Mo2AsP (Pmc21); PBE+rVV10L (remark: doubtful: it includes the strain energy of another functional's geometry); E_form -0.40 eV atom⁻¹